First-principles data

formula; case; functional; nearest-neighbor Ta-W distance (shortest) [angstrom]; Bader-analysis charge state of the tantalum solute (negative = electrons gained) [e]; extra boundary-normal displacement of the grains compared with the clean boundary (positive = expansion) [angstrom]
Ta at the Σ5 (310)[001] symmetric tilt grain boundary in bcc W; substituting for W, 3.15 solute atoms per nm²; DFT (r2SCAN); 2.71; 0.82; 0.05